First-principles data

Task: estimate the PBEsol on rescaled r²SCAN geometries result for an additional N atom in a-Ru₈₀P₂₀ (ensemble average over cells, strongest binding site half occupied when equilibrated with ideal N₂ gas) (remark: not checked against measurements; a learned potential made the glass).
Answer: log₁₀(P_gas/1 bar) at T = 25 °C 14.0, log₁₀(P_gas/1 bar) at T = 100 °C 13.1 and log₁₀(P_gas/1 bar) at T = 400 °C 11.3

Task: estimate the RPBE on rescaled r²SCAN geometries result for an additional Cl atom in a-Ti₃₇Al₂₇C₃₆ (ensemble average over cells, strongest binding site half occupied when equilibrated with ideal Cl₂ gas) (remark: not checked against measurements; a site's energy may be too low, if the glass itself settled; a most stable site has a host atom moved to another place, and a lower one may have been missed; the glass itself settled at a site, which makes this unsure; a learned potential made the glass).
Answer: log₁₀(P_gas/1 bar) at T = 25 °C -2.5, log₁₀(P_gas/1 bar) at T = 100 °C -0.2 and log₁₀(P_gas/1 bar) at T = 400 °C 3.8